Formula & Symmetry & Case & Method & Remark & Result \\
\hline
WRu8 & I4/mmm & - & r²SCAN & - & electronic DOS in a window of about ±0.2 eV centered on the Fermi energy 1.043 states/eV per atom; Hill-averaged shear modulus G$_{H}$ 174.5 GPa; E$_{Hill}$ 445.2 GPa; elastic constant C$_{11}$ 604.4 GPa; elastic constant C$_{12}$ 132.6 GPa; elastic constant C$_{13}$ 255.6 GPa \\
orthorhombic Zr$_{2}$Ga$_{3}$ & Cmcm & - & GGA-PBEsol & - & electronic DOS in a window of about ±0.2 eV centered on the Fermi energy 0.450 states/eV per atom; Hill-averaged shear modulus G$_{H}$ 68.39 GPa; E$_{Hill}$ 172.3 GPa; Hill-averaged Poisson ratio 0.260; longitudinal acoustic velocity (polycrystalline average) 5.383 km s⁻¹; transverse wave speed c$_{T}$ in a polycrystalline solid 3.067 km s⁻¹ \\
TaMoS2Se2 & - & sheet & HSE & - & electronic DOS in a window of about ±0.2 eV centered on the Fermi energy 0.296 states/eV per atom \\
MoPt7 & I4/mmm & - & GGA-PBEsol & - & electronic DOS in a window of about ±0.2 eV centered on the Fermi energy 1.197 states/eV per atom \\
AlB2-type tungsten diboride & - & - & SCAN & - & electronic DOS in a window of about ±0.2 eV centered on the Fermi energy 0.457 states/eV per atom; mean Fermi velocity ⟨v$_{F}$⟩ 7.582 10⁵ m/s \\
monoclinic TiPtGe & P2$_{1}$/m & - & HISS+SOC & - & electronic DOS in a window of about ±0.2 eV centered on the Fermi energy 0.341 states/eV per atom \\
cubic TiMo$_{3}$ & Fm-3m & +3% equibiaxial strain in (111), other strain components zero & DFT-LDA & - & electronic DOS in a window of about ±0.2 eV centered on the Fermi energy 0.877 states/eV per atom; mean Fermi velocity ⟨v$_{F}$⟩ 5.213 10⁵ m/s \\
orthorhombic Ba$_{2}$AlP$_{2}$ & Cmc2$_{1}$ & - & rMS-RPBEl & doubtful & electronic DOS in a window of about ±0.2 eV centered on the Fermi energy 0.315 states/eV per atom \\
tetragonal Ru$_{4}$Ir$_{5}$ & I4/mmm & - & GAM & - & electronic DOS in a window of about ±0.2 eV centered on the Fermi energy 0.979 states/eV per atom \\
fluorite-type neptunium dihydride & - & +2.4% equibiaxial strain in (001), other strain components zero & r²SCAN & not the ground state & electronic DOS in a window of about ±0.2 eV centered on the Fermi energy 1.047 states/eV per atom; mean Fermi velocity ⟨v$_{F}$⟩ 1.570 10⁵ m/s; spin polarisation near the Fermi level 69.37 %; maximum atom-resolved spin moment 3.607 μ_B \\
monoclinic PdNiGe$_{2}$ & P2$_{1}$/m & uniaxial ε_[001] = -3.6%, ε$_{⊥}$ = 0 & TASK & - & electronic DOS in a window of about ±0.2 eV centered on the Fermi energy 0.276 states/eV per atom \\
cubic TiIrRhCd & F-43m & - & HSE & - & electronic DOS in a window of about ±0.2 eV centered on the Fermi energy 0.110 states/eV per atom \\
trigonal Ru$_{2}$Pt$_{7}$ & P-31m & - & DFT-LDA & - & electronic DOS in a window of about ±0.2 eV centered on the Fermi energy 1.429 states/eV per atom \\
triclinic CdSnGe$_{2}$P$_{3}$As & P1 & - & r2SCAN+rVV10 & - & electronic DOS in a window of about ±0.2 eV centered on the Fermi energy 0.097 states/eV per atom \\
Rh4PdSi2 & R-3m & - & LDA+SOC & - & electronic DOS in a window of about ±0.2 eV centered on the Fermi energy 0.633 states/eV per atom \\
orthorhombic CsKBi$_{3}$ & Fmmm & - & DFT-LDA & - & electronic DOS in a window of about ±0.2 eV centered on the Fermi energy 0.303 states/eV per atom \\